Compound	Method	Remark	Reaction energy with each species adsorbed separately [eV]
CH<sub>2</sub>CCH_ads → CHCCH_ads + H_ads on silicon-terminated CoSi<sub>2</sub>(111)	r2SCAN+rVV10//rev-vdW-DF2	not checked against measurements	0.26
the reaction Mo(C2H5)F4* + H* → MoF4* + C2H6* on Mo(110)	r2SCAN+rVV10//rev-vdW-DF2	this method puts whole depositions too far uphill	0.08